We ran revTPSS on KCs2H6N3 in Cm, #8 (remark: doubtful: it includes the strain energy of another functional's geometry) and found that its CsH2N–KH2N mixing energy (Cm endmembers as reference) is 3.140 meV per atom.